First-principles data

Bi2 O3 [P31c] (biaxial ε∥ = -3.6%, (0001) plane) was studied in r2SCAN, where its computed band gap equals 2.04 eV. In experiments on unstrained Bi2 O3 (α, monoclinic, P21/c), the band gap is 2.85 eV.
Cd3Be2STe4 [Cm] (+4.5% shear strain between [010] and [100]) was studied in HSE06, where its computed band gap equals 1.97 eV.
cubic KMnCl₃ (P = 1 GPa) was studied in HSE06, where its computed band gap equals 5.50 eV.
Within HSE06, reidite (ZrSiO₄) [I4₁/a] is found to have a computed band gap of 6.05 eV. Experimentally, ZrSiO4 (phase not stated) has a band gap of 6.5 eV.
Co3 Ni2 Pt1 [P3m1] was studied in HSE06, where its computed band gap equals 0.00 eV.
Within PBEsol, Fe2 Mn5 Ni7 [P4/mmm] (biaxial ε∥ = +3.6%, (001) plane) is found to have a computed band gap of 0.00 eV.
Within r2SCAN, V2WCr2 [R-3m] is found to have a computed band gap of 0.00 eV.
Within revTPSS, Ag2SiTe3 [Imm2] (+1.5% uniaxial strain along [100]) is found to have a computed band gap of 0.00 eV.
Within HSE06, Li6Si [R-3m] is found to have a computed band gap of 0.00 eV.
Within PBEsol, CdSnBi2 [Pmmn] (on the lattice of HgSnBi2) is found to have a computed band gap of 0.00 eV.
Within WC, Ge1 Hf1 Pt1 [Pnma] is found to have a computed band gap of 0.00 eV.
Within HSE06, Ga1 La1 Mg1 [P6₃/mmc] is found to have a computed band gap of 0.00 eV.
O3 Rh1 Sr1 [P6₃/mmc] was studied in PBEsol, where its computed band gap equals 0.00 eV.
Within LAK, Cd2 Cs2 K1 Mg2 Rb1 Sb4 [Fmm2] (uniaxial strain ε = +2.4% along [100]) is found to have a computed band gap of 0.53 eV.
Within HSE06, Hf4 N3 [C2/m] (-3% biaxial (001) strain at constant perpendicular cell length) is found to have a computed band gap of 0.00 eV.
Within HSE06+D3(BJ), Br6 Mg1 Sr2 [C2/m] is found to have a computed band gap of 4.51 eV.